La2MgPt3Zn4 in P-4m2, No. 115
functional: r2SCAN
resistivity times mean free path along worst axis: 30.2 ×10⁻¹⁶ Ω m²

HfBi2 in I4/mcm
functional: r2SCAN+rVV10
quadrupole coupling size (Bi): 448 MHz
highest NQR line (Bi): 71.1 MHz